- amorphous indium gallium tin oxide (In:Ga:Sn = 1:1:1 in atomic ratio) with interstitial hydrogen: r2SCAN meta-GGA (remark: a learned potential made the glass; not checked against measurements; leaves out levels buried in the valence band; some of its traps are shallow in r2SCAN, and may ionise in a larger cell) standard deviation over sites of the filled Kohn-Sham defect level (charge -1, as a hydroxyl beside two trapped electrons) 0.38 eV
- Si0.5Ge0.5(100)-(2×1):H (one H per dimer atom), etch step (*Ge)(*Si)(*SiH)GeH + HCl(g) → (*Ge)(*Si)GeHCl + *SiH2 (HCl breaking the Ge-Si dimer bond), Ge with H at 1.54 Å, Si at 2.40 and 2.46 Å and Ge at 2.44 Å in the initial state, 2.46 Å bond ruptured, 1.22 nm² per cell: HSE06-D3(BJ)//r²SCAN+rVV10 (remark: r2SCAN+rVV10 missed its lab check on barriers; a lower path may exist; one random arrangement of the alloy) activation barrier (from the adsorbed state) 1.59 eV, transition-state energy (relative to the separated reactants) 1.34 eV, reverse barrier 2.03 eV, overall barrier (largest rise from any state to a later one) 1.59 eV